{"formula": "hydroxylated anatase TiO2(001), with 4.7 terminal OH per nm²", "case": "surface Ti atom (bonded to 5 O, and to N of the adsorbate; 1.6 Å below the adsorbate-free surface's top heavy atom) beside intact adsorbed NH3, coverage 0.78 per nm²", "xc": "r²SCAN ΔSCF on r²SCAN+rVV10 geometries", "remark": "the real surface's full reconstruction is left out; its calibration, in a metal, may not carry over; at best metastable, as a reacted form is lower; less sure for a transition metal in a compound", "core-level Ti 2p3/2 binding energy (from the vacuum level of the adsorbate-free surface, calibrated to one measured line) [eV]": 463.44}